Simulation summary

At the a mean-field microkinetic model on RPBE//rev-vdW-DF2 (worse than guessing on published processes) level, Ru deposition on an Ru(0001) substrate by thermal ALD with sequential exposures to Ru(MeNC(Me)NMe)2(CO)2 and Zn(C2H5)2 (doses: 10 Pa for 2 s then 100 Pa for 10 s, with 5 s purges, Me-amd: N,N'-dimethylacetamidinate) (remark: this model missed its lab check; the model has no sink for the precursor's carbon, so any that stays limits growth; no growth of Ru, with solid C favoured; that may be false, as this functional puts deposition too far uphill) shows a net Ru growth per cycle (100 °C) of 0.00 atoms/nm², a net Ru growth per cycle (200 °C) of 0.00 atoms/nm², a net Ru growth per cycle (300 °C) of 0.00 atoms/nm² and a net Ru growth per cycle (400 °C) of 0.00 atoms/nm².